Task: estimate the DFT (r2SCAN) result for monoclinic Mg2Hf2ZrTiO10 in Cm (remark: doubtful: it includes the strain energy of another functional's geometry).
Answer: mixing enthalpy with respect to Amm2 MgHfTiO5 and Amm2 MgHfZrO5 3.170 meV atom⁻¹